DFT results

Within RPBE, C-doped Au Σ5 (210)[001] symmetric tilt grain boundary (fcc) (one solute atom per 0.76 nm²) (remark: the same calculation in r2SCAN missed its lab check) is found to have a segregation energy from an interstitial site in bulk Au (negative if bound) (most stable site) of -0.60 eV.